reaction CrO2I2(g) + e⁻ → CrOI2(g) + O⁻(g) by ωB97M-V//ωB97X-D3(BJ) (remark: not checked against measurements; unsure, as CCSD(T) disagrees; the double hybrid and the other functionals disagree) → minimum energy thermochemically required for the reaction at 0 K 2.07 eV
IGZO (InGaZnO4) [P2/m, no. 10], Re_{Ga} defect, with its cations ordered, net spin 0 μB at charge +4 and 1 μB at charge +3 by HISS (remark: an unsure charge correction) → mass-weighted displacement ΔQ between charge states +4 and +3 4.37 amu^½ Å, max. atomic displacement, +4/+3 0.37 Å
Ru(dmbd)(CO)3 adsorbed on Al-terminated RuAl(100) precovered with 4.3 C2H5 per nm², 1.61 nm² cell, dmbd: 2,3-dimethylbutadiene by RPBE//rev-vdW-DF2 (remark: the same calculation in rev-vdW-DF2 missed its lab check on clean surfaces) → E_ads (negative if bound) 0.40 eV
the reaction MoBr3* → MoBr2* + Br* on Mo(111) by rev-vdW-DF2 (remark: the saddle is mainly another motion than the bond's breaking) → Mo-Br bond length in the transition state (breaking bond) 2.95 Å, magnitude of the TS imaginary frequency with the slab atoms held fixed 34 cm-1, q_Bader(ads) at the TS -1.30 e, ZPE(TS) − ZPE(reactant state) 0.00 eV
tetragonal (P4mm) BaTiO3(001) sandwiched between RuO2-terminated SrRuO3(001) electrodes under short-circuit conditions, 17 cation planes thick, ending in BaO, cubic perovskite SrRuO3 strained to fit the film, abrupt single-domain model, with Pb in place of all the outermost cations at its top interface, polarized away from the top interface by PBEsol with a finer k-mesh on r²SCAN+rVV10 geometries (remark: the same calculation in HSE06 missed its lab check; a band edge is near the Fermi level in r2SCAN+rVV10, so carriers may spill into the film) → φ_Bn at the interface where P points from the electrode into the film 0.67 eV, n-type SBH (polarization into the interface) 0.05 eV, Φ_p (P pointing away from the interface) 1.14 eV, p-type Schottky barrier with polarisation pointing towards the interface 1.76 eV
methyl-functionalized amorphous SiO2 (model of SiOCH) with 2.8 Si-CH3/nm² and 1.4 OH/nm², trihydrido(trimethylamine)aluminium adsorbed, 1.45 nm² cell by r²SCAN+rVV10 (remark: one patch of a glass that a learned potential made; the slab may have a lower form) → minimum distance between hydrogen atoms of the molecule and surface hydrogen atoms 1.54 Å, adsorbate net charge from Bader analysis 0.06 e
non-crystalline Al2O3 carrying 7.2 OH per nm² of surface, Co atom (bonded to 7 C) of intact adsorbed CoCp(CO)2, coverage 0.90 per nm² by PBEsol ΔSCF on r²SCAN+rVV10 geometries (remark: its lab check passed, but had no case like this; one small patch, and a learned potential made the glass; the surface is metastable, as it has a lower form; its calibration, in a metal, may not carry over; less sure for a transition metal in a compound) → Co 2p3/2 BE (vs. E_vac of the adsorbate-free surface, one-point calibration to experiment) 786.50 eV
gas-phase reaction LaH3 → LaH2 + H by r²SCAN-D4//PBE0-D3(BJ) (remark: not checked against measurements) → ΔH_diss(298 K) of the bond 281.4 kJ mol⁻¹
4H-silicon carbide [P6_3mc, no. 186], C_{i}-H_{i} pair, 4H polytype, charge 0, spin 1/2, about Cs symmetry, nucleus: Si with 4 C at 1.78 to 1.90 Å, 1.78 Å from the atom with the most spin by DD-PBE0 on HSE06 geometries (remark: the isotropic part lacks core polarization) → ²⁹Si isotropic hyperfine coupling constant 27.4 MHz, anisotropic part b of the silicon-29 hyperfine interaction (where A∥ = a + 2b) -1.63 MHz
clean Cu(111) surface, inhibitor layer of 1-hexyne (bound by BuCCH → C6H9* + ½ H2), 1.48 nm² cell by rev-vdW-DF2//r²SCAN+rVV10 (remark: r2SCAN+rVV10 missed its lab check on layers' densities and losses) → incremental reaction energy per molecule from 4 to 4.7 molecules per nm² -0.63 eV, incremental reaction energy per molecule from 4.7 to 5.4 molecules per nm² -0.85 eV, incremental reaction energy per molecule from 5.4 to 6.1 molecules per nm² -1.22 eV, incremental reaction energy per molecule from 6.1 to 6.7 molecules per nm² 1.15 eV
amorphous indium-zinc oxide (1:1 In:Zn), In atom (neighbours O at 2.11, 2.12, 2.15, 2.19, 2.24 and 2.36 Å; nearest metal In at 3.12 Å; 2.94 Å from the defect) at interstitial H (charge +1; as a hydroxyl; nearest metals Zn at 2.5 Å, Zn at 2.5 Å, In at 2.8 Å, In at 2.9 Å and In at 3.1 Å) by HSE06 on r²SCAN geometries (remark: such values missed their lab check, which had only other elements; a learned potential made the glass) → ¹¹⁵In quadrupolar coupling constant C_Q 69 MHz, electric-field-gradient (EFG) asymmetry η 0.49
Hf0.5Zr0.5O2 in the tetragonal P42/nmc phase with 37.5% tin substitution on the cation sublattice, stress-free, one quasi-random Sn12Hf10Zr10O64 cell by r²SCAN+rVV10 (remark: this method missed its lab check; the monoclinic phase is strongly distorted) → energy difference from the monoclinic phase, E − E_monoclinic 54.9 meV per formula unit
a-In–Ga–Zn–O with cation ratio In:Ga:Zn = 1:2:1, In atom (bonded to 6 O; 3.46 Å from the defect) at interstitial H (charge -1; as a hydroxyl; nearest metals Zn at 2.5 Å, Zn at 2.5 Å, Zn at 2.5 Å, Ga at 3.2 Å and Ga at 3.2 Å) by LAK on r²SCAN geometries (remark: such values missed their lab check, which had only other elements; a learned potential made the glass; metals trap two of the electrons, and in HSE06 such forms are almost never as stable as charge +1; includes a lasting rearrangement of the glass) → ¹¹⁵In quadrupolar coupling constant C_Q -187 MHz
reaction TeO2(OH)2(g) + e⁻ → TeO2(OH)(g) + OH⁺(g) + 2e⁻ by ωB97M-V//ωB97X-D3(BJ) (remark: not checked against measurements) → minimum energy thermochemically required for the reaction at 0 K 15.64 eV
SiO2 on Si(001) (model 3), Si atom (bonded to 1 O at 1.64 Å and 3 Si at 2.33 to 2.35 Å; 2.9 Å from the defect's centre; 2.4 Å into the Si from the interface) at a regular Si-Si bond with added F (charge -1; 0.4 Å into the Si from the interface) in a stack by HSE06 ΔSCF (remark: atoms' shifts narrowly missed their lab check; one small model of the interface; the passivant doesn't stay bonded at the defect; the named bond stays whole, and another breaks; the frozen core made Si's shifts 12% too large in test molecules) → Si 2p core-level shift relative to the mean binding energy inside defect-free Si 0.20 eV
monoclinic (P21/c) Hf0.5Zr0.5O2 with In on 12.5% of the cation sites and compensating vacancies on 3.12% of the O sites, stress-free, one quasi-random Hf14Zr14In4O62 cell by r²SCAN+rVV10 → ECN of In 5.9, average bond length l_av of In 2.169 Å, ECN of Hf 6.5, average bond length l_av of Hf 2.118 Å, ECN of Zr 6.6, average bond length l_av of Zr 2.138 Å
the aqueous reaction Cl2 + SiH2(SiH3)2 → HCl + SiHCl(SiH3)2, undissociated molecules at 1 mol/L in pure water, no explicit solvent by r²SCAN-D4/SMD//B3LYP-D4 (remark: checked against only a few measurements) → G(products) − G(reactants) at 25 °C -269.3 kJ mol⁻¹
gas-phase dissociative electron attachment e⁻ + SbH2(NEtMe) → SbH(NEtMe)⁻ + H by CCSD(T)//ωB97X-D3(BJ) (remark: not checked against measurements) → minimum energy thermochemically required for the reaction at 0 K 1.45 eV
the gas-phase dissociation POCl⁺ → PCl⁺ + O by ωB97M-V//ωB97X-D3(BJ) (remark: not checked against measurements) → ΔE_diss(0 K) 4.62 eV
acac adlayer on Al/Rh-terminated RhAl(110), 1.01 nm² cell, acac: acetylacetonate by r²SCAN+rVV10//rev-vdW-DF2 (remark: not checked against measurements) → ΔE_f per adsorbate at θ = 1.0 nm⁻² (ref. CH4(g), H2O(g), H2(g)) 4.87 eV, ΔE_f per adsorbate at θ = 2.0 nm⁻² (ref. CH4(g), H2O(g), H2(g)) 4.70 eV, ΔE_f per adsorbate at θ = 3.0 nm⁻² (ref. CH4(g), H2O(g), H2(g)) 4.78 eV, ΔE_f per adsorbate at θ = 4.0 nm⁻² (ref. CH4(g), H2O(g), H2(g)) 5.03 eV
otherwise hydrogen-covered silicon (110) surface, reaction Ge2H6(g) → Ge2H5* + H* (dissociative adsorption) at two bonded surface atoms (bare Si and bare Si), 1.25 nm² cell by HSE06-D3(BJ)//r²SCAN+rVV10 with a ωB97M-V cluster correction (remark: r2SCAN+rVV10 missed its lab check on barriers; other bonds change too; the product isn't quite the equation's) → barrier for the reverse reaction 1.52 eV
HF-mediated Ge–Si bond hydrolysis in Ge(SiH3)(OH)2–SiH3 (SiGe cluster model) in water, 3 further explicit waters, etchant at 1 mol/L, direct path with no adduct by PBE0-D3(BJ)/SMD//B3LYP-D4 (remark: this method missed its lab check) → ΔG_RC relative to isolated reactants (T = 25 °C) 14.8 kJ mol⁻¹, Gibbs free energy of the transition state (Ge–O formation, Ge–Si cleavage and H transfer) relative to the separated reactants at 25 °C 154.5 kJ mol⁻¹, free energy of the product complex with respect to the isolated reactants at 25 °C 6.0 kJ mol⁻¹
boron nitride (BN) [P6_3mc, no. 186], prism-plane stacking fault with (11-20) fault plane, with a shift of 1/2[1-101] by HSE06 on r²SCAN geometries (remark: not checked against measurements) → planar fault energy 2327 mJ/m²
o-Hf0.75Zr0.25O2 (Pca2₁, polar) with 1.56% of O sites vacant and uncompensated, stress-free, one quasi-random Hf24Zr8O63 cell, single domain, axis 1 the long one and 3 along the polarization as counted from fluorite by r²SCAN+rVV10 (remark: not checked against measurements) → piezoelectric strain constant d33 -2.9 pm/V, piezoelectric strain constant d31 -2.2 pm/V, piezoelectric strain constant d32 -2.0 pm/V, piezoelectric strain constant d15 -2.3 pm/V, piezoelectric strain constant d24 6.9 pm/V, d33,f piezo coefficient of a clamped thin film (c-axis direction) -4.25 pm/V